Computed values

defect complex of an oxygen vacancy and an added hydrogen atom near the a-HfO₂/a-In₃GaZn₂O₈ heterointerface (depth in a-In₃GaZn₂O₈ = 6.4 Å, relative to interface 1) was studied in HISS (remark: one site in one model; a lower structure may be missing; the passivant doesn't stay bonded at the defect; a nearby site is lower; a lower state of another sort isn't counted; not checked against measurements), where its reaction energy for defect passivation using H₂ molecules as source or sink of atoms, Fermi level at the middle of the amorphous In₃GaZn₂O₈ band gap (exothermic negative) equals -1.42 eV.